{"formula": "Ga12PdY4", "sg": "Im-3m", "case": "Sc substitutional on Y, x_Sc = 25%", "xc": "LDA", "DOS near E_F (about ±0.4 eV) [states/eV per atom]": 0.259}
{"formula": "Ir2HfMg", "sg": "P4/mmm", "xc": "PBEsol", "elastic stiffness c44 [GPa]": 99.98, "VRH Poisson's ratio": 0.277, "longitudinal acoustic velocity (polycrystalline average) [km s⁻¹]": 4.527, "speed of sound (shear waves, polycrystal) [km s⁻¹]": 2.516, "Debye temperature (elastic) [K]": 331.8}
{"formula": "RuBr3", "sg": "P63/mcm", "case": "neutral native Br interstitial, 24-site supercell, μ_Ru at the Ru-rich limit", "xc": "BEEF-vdW", "remark": "doubtful: it includes the strain energy of another functional's geometry", "formation energy E_f [eV]": 2.6}
{"formula": "HfGe2SiO8", "sg": "Pm", "xc": "HSE06", "calculated widest band gap in the vicinity of the Fermi level [eV]": 3.643, "calculated energy of the lowest unoccupied state relative to the highest occupied state [eV]": 3.643}